BCl2* on B-precovered Mo(110), 23.2 B nm⁻², 1.12 nm² cell; r2SCAN+rVV10//rev-vdW-DF2 (remark: the same calculation in rev-vdW-DF2 missed its lab check on clean surfaces; an adsorbed state may be short-lived); adsorption energy penalty vs. the clean surface (positive = weaker binding) 0.70 eV
chd adsorbed on Ru(0001) precovered with 1.9 (EtCp) per nm², 1.59 nm² cell, chd: 1,3-cyclohexadiene; optB88-vdW//rev-vdW-DF2 (remark: the same calculation in rev-vdW-DF2 missed its lab check on clean surfaces; the clean surface's cell may differ in width); adsorption energy penalty vs. the clean surface (positive = weaker binding) 0.22 eV
Rh(C2H4)2Cp adsorbed on Rh(211) precovered with 15.7 H per nm², 1.78 nm² cell; rev-vdW-DF2 (remark: this method missed its lab check on clean surfaces; it binds differently on the clean surface); adsorption energy penalty vs. the clean surface (positive = weaker binding) 2.13 eV
atomic H adsorbed on Al/Ni-terminated NiAl(110) precovered with 1.8 Ni(Cp) per nm², 1.64 nm² cell; optB88-vdW//rev-vdW-DF2 (remark: the same calculation in rev-vdW-DF2 missed its lab check on clean surfaces; the clean surface's cell may differ in width); adsorption energy penalty vs. the clean surface (positive = weaker binding) -0.10 eV
H2* on F-precovered Ir(111), 13.6 F nm⁻², 1.03 nm² cell; optB88-vdW//rev-vdW-DF2 (remark: the same calculation in rev-vdW-DF2 missed its lab check on clean surfaces; it binds differently on the clean surface); adsorption energy penalty vs. the clean surface (positive = weaker binding) -0.72 eV
N(CH3)2_ad on the Si-terminated (112) facet of tetragonal MoSi2 in the presence of 15.7 preadsorbed silicon atoms per nm², 1.65 nm² cell; optB88-vdW//rev-vdW-DF2 (remark: the same calculation in rev-vdW-DF2 missed its lab check on clean surfaces; the surface itself rearranges; the layer rearranges into a lower form than its reference; the search may have missed a lower arrangement of the layer; the layer is metastable; the clean surface's cell may differ in width); adsorption energy penalty vs. the clean surface (positive = weaker binding) -0.82 eV